ScAl₃ (P4/mmm, tetragonal), Ge_Al (site 1 of 2), doped with 4.17% germanium and biaxially strained by -1.5% in the (001) plane by PBE => density of electronic states g(E) within roughly 0.4 eV on either side of the Fermi level 0.337 states/eV per atom
MoNi (P4/mmm, tetragonal), W_Mo, doped with 25% tungsten and biaxially strained by +1.6% in the (001) plane by r2SCAN => density of electronic states g(E) within roughly 0.4 eV on either side of the Fermi level 0.941 states/eV per atom
bcc In, Bi_In, site fraction 1/32 by PBEsol (remark: doubtful) => density of electronic states g(E) within roughly 0.4 eV on either side of the Fermi level 0.554 states/eV per atom
Ti5Ga4 (P63/mcm), Hf substituting for Ti (14-fold site), 10% Hf by PBE => density of electronic states g(E) within roughly 0.4 eV on either side of the Fermi level 1.021 states/eV per atom